Calculations on Y2S2Se (space group Immm) with PET-OMat-S+D3(BJ) (machine-learned potential) yield an atomic volume of 27 Å³/atom.